DFT results

NpS (space group Fm-3m) was studied in r2SCAN meta-GGA, where its weighted surface energy γ̄ (Wulff shape) equals 0.65 J/m², its flatness of the Wulff construction equals 1 and its elongation of the crystal's equilibrium form equals 1.

Within r2SCAN meta-GGA, GdOBr (space group P-6m2) (face: (0 0 1)) is found to have a weighted surface energy γ̄ (Wulff shape) of 0.50 J/m², a dominant facet family's share of the equilibrium crystal shape (ECS) area of 37 %, a flatness of the Wulff construction of 2.54, an elongation of the crystal's equilibrium form of 1, a formation energy of a 5-nanometer particle of -2.859 eV/atom and a {0001} Wulff area fraction of 37 %.

Within r2SCAN meta-GGA, Ruddlesden–Popper K2La2Ti3O10 is found to have a weighted surface energy γ̄ (Wulff shape) of 0.47 J/m², a dominant facet family's share of the equilibrium crystal shape (ECS) area of 70 %, a flatness of the Wulff construction of 4.21, an elongation of the crystal's equilibrium form of 1, a sphericity Ψ of the equilibrium particle shape of 0.65 and a formation energy of a 5-nanometer particle of -3.249 eV/atom.

Zn2Th5As2N6 (space group P-3m1) was studied in r2SCAN meta-GGA, where its weighted surface energy γ̄ (Wulff shape) equals 0.74 J/m², its flatness of the Wulff construction equals 1.62, its elongation of the crystal's equilibrium form equals 1, its sphericity Ψ of the equilibrium particle shape equals 0.83 and its formation energy of a 5-nanometer particle equals -1.421 eV/atom.

Within r2SCAN meta-GGA, hexagonal TaAlB4 (space group P6/mmm) is found to have a weighted surface energy γ̄ (Wulff shape) of 1.98 J/m², a flatness of the Wulff construction of 1.83, an elongation of the crystal's equilibrium form of 1, a sphericity Ψ of the equilibrium particle shape of 0.88 and a formation energy of a 5-nanometer particle of -0.233 eV/atom.

Within r2SCAN+rVV10, CsCl-type LiMg (face: (1 0 0)) is found to have a weighted surface energy γ̄ (Wulff shape) of 0.79 J/m², a dominant facet family's share of the equilibrium crystal shape (ECS) area of 45 %, a flatness of the Wulff construction of 1, an elongation of the crystal's equilibrium form of 1, a sphericity Ψ of the equilibrium particle shape of 0.97 and a formation energy of a 5-nanometer particle of 0.071 eV/atom.

VCr (space group Pm-3m) (face: (1 0 0)) was studied in r2SCAN meta-GGA, where its weighted surface energy γ̄ (Wulff shape) equals 2.65 J/m², its flatness of the Wulff construction equals 1, its elongation of the crystal's equilibrium form equals 1, its sphericity Ψ of the equilibrium particle shape equals 0.98, its formation energy of a 5-nanometer particle equals 0.289 eV/atom and its {100} Wulff area fraction equals 14 %.

tetragonal erbium(III) phosphate (space group I41/amd) was studied in r2SCAN meta-GGA, where its weighted surface energy γ̄ (Wulff shape) equals 1.00 J/m², its dominant facet family's share of the equilibrium crystal shape (ECS) area equals 63 %, its flatness of the Wulff construction equals 1, its elongation of the crystal's equilibrium form equals 1.76, its sphericity Ψ of the equilibrium particle shape equals 0.84 and its formation energy of a 5-nanometer particle equals -3.234 eV/atom.